{"formula": "Al5P3As2", "sg": "R3m", "xc": "GFN1-xTB (tight binding)", "C44 [GPa]": 28.66, "Poisson's ratio (Hill)": 0.289, "H_V (empirical estimate) [GPa]": 5.080, "polycrystalline longitudinal elastic wave velocity v_l [km s⁻¹]": 6.235, "transverse wave speed c_T in a polycrystalline solid [km s⁻¹]": 3.395, "Θ_D (elastic) [K]": 405.6}
{"formula": "VNbCN", "sg": "P3m1", "xc": "PET-OMAD-S (machine-learned potential)", "modulus of rigidity (Hill average) [GPa]": 177.4, "Hill Young's modulus E_H [GPa]": 442.2, "C11 [GPa]": 501.9, "C12 [GPa]": 154.5, "C13 [GPa]": 160.6, "C33 [GPa]": 687.8}
{"formula": "PdVGeSi", "sg": "Pm", "xc": "DFT (r2SCAN)", "cell volume per atom [Å³/atom]": 15}
{"formula": "Cd3Zn", "sg": "Pm-3m", "xc": "DFT-PBEsol", "remark": "doubtful", "average band velocity magnitude at E_F [10⁵ m/s]": 12.91}
{"formula": "tungsten ditelluride (WTe2)", "sg": "No. 160", "xc": "rev-vdW-DF2", "density ρ [g/cm³]": 9.464, "mean nearest-neighbour distance [Å]": 2.737, "lattice parameter a [Å]": 3.541, "c [Å]": 21.28, "average distance from the Te site to its 3 nearest neighbors [Å]": 2.737, "measured": "WTe2 (Pmn21): density = 9.43 g/cm³"}
{"formula": "ZrWB4", "sg": "No. 187", "case": "+1.8% shear strain between [1-100] and [0001]", "xc": "PET-MAD-S 1.6 (machine-learned potential)", "strain energy [meV/atom]": 1.814, "σ_shear [GPa]": 3.248}
{"formula": "PbSb2O6-type CaSb2O6", "sg": "P-31m", "case": "+0.75% uniaxial strain along [1-100]", "xc": "DFT-PBEsol", "strain energy [meV/atom]": 0.389, "uniaxial stress (tension positive) [GPa]": 1.353}
{"formula": "Pt3Se4Te2", "case": "two-dimensional structure", "xc": "RPBE+SOC", "remark": "doubtful", "vacuum work function [eV]": 4.6}
{"formula": "zincblende SnGe", "xc": "DFT (r2SCAN)", "cell volume per atom [Å³/atom]": 29}
{"formula": "Mn2PtZn", "sg": "No. 99", "xc": "DFT-PBE", "remark": "not the ground state", "mean density of states in a window of roughly ±0.2 eV centred on E_F [states/eV per atom]": 0.608, "average band velocity magnitude at E_F [10⁵ m/s]": 3.144, "spin polarization near E_F [%]": 47.89, "maximum local spin moment [μ_B]": 3.174}
{"formula": "Ge2Sn", "sg": "P3m1", "xc": "DFT (r2SCAN)", "mean density of states in a window of roughly ±0.2 eV centred on E_F [states/eV per atom]": 0.048}
{"formula": "Ta3NbCN3", "sg": "No. 8", "case": "at 3 GPa", "xc": "DFT (r2SCAN)", "largest N–ligand distance in the first coordination shell [Å]": 2.105, "(V − V_0)/V_0 [%]": -1.213}
{"formula": "LuBiSc2O6", "sg": "No. 155", "case": "on the lattice of TiBiSc2O6", "xc": "PW91", "calculated direct gap E_g,dir [eV]": 1.844}
{"formula": "Cr3SnO8", "sg": "No. 12", "xc": "MACE-MPA-0 (machine-learned potential)", "modulus of rigidity (Hill average) [GPa]": 77.36, "Hill Young's modulus E_H [GPa]": 202.3}
{"formula": "CoZr3O4F6", "sg": "Fm-3m", "xc": "PBE+U", "cell volume per atom [Å³/atom]": 11}
{"formula": "K2OsCl4Br2", "sg": "No. 44", "case": "at 1.5 GPa", "xc": "DFT-PBE", "magnetic moment per atom [Bohr magnetons per atom]": 0.2}